With HSE06, we obtain for monoclinic Cu2B2STe2Se (C2, no. 5) (remark: doubtful: it includes the strain energy of another functional's geometry) an energy of mixing from Cu2B2SSe3 and Cu2B2STe3 in the C2 structure of 16.73 meV/atom.